When an O atom (bonded to 3 In; 3.04 Å from the defect) at interstitial H (charge -1; as H on metal; nearest metals In at 1.7 Å, In at 2.2 Å, In at 2.6 Å, In at 2.8 Å and In at 2.9 Å) in amorphous In₂O₃ is calculated with r2SCAN (remark: not checked against measurements; a learned potential made the glass; usually not the lowest form at this charge; without the cell's charged background, about 0.2 eV higher per unit of positive charge; with the core hole its sign may differ), the initial-state O 1s core-level binding energy shift relative to the O average in the defect-free film is 0.07 eV and the initial-state oxygen 1s core-electron binding energy minus that of the same atom without the defect is -0.15 eV.
When gaseous FeI(CO) (name: carbonyliodoiron) is calculated with G0W0@ωB97X-D3(BJ)//ωB97X-D3(BJ) (remark: not checked against measurements), the binding energy of the occupied level numbered 7 from the HOMO, degenerate sets counted once is 11.2 eV, the binding energy of the occupied level numbered 8 from the HOMO, degenerate sets counted once is 12.3 eV, the binding energy of the occupied level numbered 9 from the HOMO, degenerate sets counted once is 16.4 eV, the binding energy of the occupied level numbered 10 from the HOMO, degenerate sets counted once is 16.5 eV, the binding energy of the occupied level numbered 11 from the HOMO, degenerate sets counted once is 16.7 eV and the binding energy of the occupied level numbered 12 from the HOMO, degenerate sets counted once is 19.8 eV.
When interstitial oxygen in amorphous indium gallium zinc oxide (In:Ga:Zn = 1:3:2) (avg. over sites) is calculated with r2SCAN + transition-state theory (remark: a learned potential made the glass; not checked against measurements; it may sooner change its charge at most sites; a lower hop is often missed), the log10 Γ for the lowest-barrier hop of the O–O bond onto a different pair of O, Γ in s⁻¹, q = 0, 100 °C is -0.7, the log10 Γ for the lowest-barrier hop of the O–O bond onto a different pair of O, Γ in s⁻¹, q = 0, 250 °C is 3.2 and the log10 Γ for the lowest-barrier hop of the O–O bond onto a different pair of O, Γ in s⁻¹, q = 0, 400 °C is 5.4.
We ran ωB97M(2)//PBE0-D3(BJ) on gaseous RhCl(CO)2 (10 Pa in 100 Pa of N2) (remark: not checked against measurements) and found that its log10 of the thermodynamic equilibrium fraction of formula units found as monomers at T = 100 °C is -12.2, its log10 of the thermodynamic equilibrium fraction of formula units found as monomers at T = 200 °C is -8.1, its log10 of the thermodynamic equilibrium fraction of formula units found as monomers at T = 300 °C is -5.4 and its log10 of the thermodynamic equilibrium fraction of formula units found as monomers at T = 400 °C is -3.5.
We ran RPBE on r2SCAN+rVV10 geometries on a short-circuited Ti(0001)/wurtzite Al₀.₈₆Sc₀.₁₄N(0001)/Ti(0001) capacitor (monodomain ordered-alloy slab of 8 cation planes, minority cations forming zigzag chains, hcp Ti strained to be commensurate with the slab) (remark: not checked against measurements; an interface reacted) and found that its out-of-plane internal field E_int in the film (positive if parallel to the polarization) is 5.9 MV/cm.
When the reaction GaCl3(g) → GaCl2* + Cl* (dissociative adsorption; GaCl2 goes to the As atom and Cl to the In atom) at two bonded surface atoms (bare In and bare As) on clean InAs(110) (1.57 nm² cell) is calculated with rev-vdW-DF2//r2SCAN+rVV10 (remark: not checked against measurements), the energy of adsorption before reaction, with negative values for bound states is -2.03 eV and the reaction energy ΔE, separated reactants → product is -1.58 eV.
We ran harmonic transition-state theory on r2SCAN+rVV10//rev-vdW-DF2 on the reaction MoH2Cp2* → MoH2(cyclo[CCHCHCHCH])(Cp)* + H* on Mo/Si-terminated tetragonal MoSi2(110) (remark: the same calculation in rev-vdW-DF2 missed its lab check on barriers; an adsorbate's ring lies on the surface, and has nearly left its metal) and found that its log₁₀(k_−1/s⁻¹), reverse step, per site with θ = 1 for each reacting adsorbate, T = 300 °C is 2.2.
When polar orthorhombic (Pca21) ZrO2 with Nd on 6.25% of the cation sites and compensating vacancies on 1.56% of the O sites (clamped to the polar phase's (111) plane at +2% biaxial strain, in its own lowest orientation, one quasi-random Zr30Nd2O63 cell) is calculated with r2SCAN+rVV10, the Q_Bader(Nd), mean is 2.21 e, the Q_Bader(Zr), mean is 2.69 e and the Q_Bader(O), mean is -1.35 e.
When cleavage of Si₂Cl₆* to 2 SiCl₃* on Si-terminated C54-TiSi₂(111) at 3.7 N(CH₃)₂ nm⁻² precoverage (1.36 nm² surface supercell) is calculated with RPBE//rev-vdW-DF2 (remark: only an estimate, as no saddle converged), the ETS relative to the gas-phase reactant is 2.67 eV.
We ran PBE0-D3(BJ)/SMD//B3LYP-D4 on the cleavage of the Zn–O bond of the Zn(OH)(H₂O)₂–OSn(OH)₃ cluster by H₃PO₄ in aqueous solution (model of In, Ga, Zn or Sn oxide, e.g. IGZO or ITO) (1 M etchant, 3 more waters treated explicitly, bond from the metal to the incoming group forms first) (remark: this method missed its lab check; a structure keeps a stray imaginary mode; includes the metal's uptake of water; the metal may hold too few waters; forms with a further bridge, which can be much lower, were left out) and found that its Gibbs energy of activation Δ‡G for TS1 measured from the isolated reactants (formation of the Zn-O bond, 25 °C) is -114.8 kJ mol⁻¹.
We ran ωB97X-D3(BJ) on the gas-phase protolysis PtF6 + CH3CH(CH3)OH → Pt(CH3CH(CH3)O)F5 + HF and found that its first reactant's reacting Pt–F bond length is 1.82 angstrom, its Pt–F Mayer bond order in the first reactant (reacting bond) is 0.93, its q_Hirshfeld(Pt) in the first reactant is 1.05 e, its length of the hydrogen–oxygen bond that reacts in the second reactant is 0.96 angstrom and its Mayer bond index for the H-O bond that reacts in the second reactant is 0.98.
We ran HSE06 on r2SCAN geometries on an O atom (neighbours In at 2.05 Å (which has 4 O), In at 2.10 Å (5 O), In at 2.14 Å (3 O); 2.82 Å from the defect) at an O vacancy holding one H (charge 0; as H on metal; the missing O was bonded to 2 In and 1 Ga; nearest metals Ga at 1.8 Å, In at 2.3 Å, Zn at 2.9 Å, In at 3.0 Å and Ga at 3.1 Å) in InGaZnO₄ in a low-density amorphous state at 4.75 g/cm³ (remark: not checked against measurements; a learned potential made the glass; this form is never the stable one in HSE06) and found that its isotropic component of the ¹⁷O hyperfine tensor is -115 MHz, its principal ¹⁷O HFCC (smallest in magnitude) is -100 MHz, its principal ¹⁷O HFCC (middle in magnitude) is -101 MHz and its principal ¹⁷O hyperfine coupling constant of largest magnitude is -142 MHz.